First-principles data

NiAl [Pm-3m, cubic], one Cl atom captured by the Ni monovacancy, Cl coordination: 8 Al + 6 Ni by PBEsol on rescaled r2SCAN geometries (remark: not checked against measurements; the small cell strains the interstitial, raising its energy) → binding energy of interstitial Cl to the vacancy (positive if they attract, without zero-point energy) 3.09 eV, binding energy of interstitial Cl to the vacancy (positive if they attract, with zero-point energy from r2SCAN) 3.13 eV
IrAl [Pm-3m, cubic], one Cl atom captured by the Ir monovacancy, Cl coordination: 8 Al + 1 Ir by DFT-r2SCAN (remark: not checked against measurements; the real crystal is probably full of vacancies, unlike this ideal one; the small cell strains the interstitial, raising its energy) → binding energy of interstitial Cl to the vacancy (positive if they attract, without zero-point energy) 4.64 eV, binding energy of interstitial Cl to the vacancy (positive if they attract, with zero-point energy) 4.68 eV